First-principles data

Formula; Symmetry; Functional; Remark; Result
VWS3Se; P3m1, trigonal; optB88-vdW; doubtful: it includes the strain energy of another functional's geometry; formation energy per atom -0.94 eV per atom
Pt-Ag-Cu compound PtAgCu2; P2/m, monoclinic; LAK; -; calculated bandgap energy 0.00 eV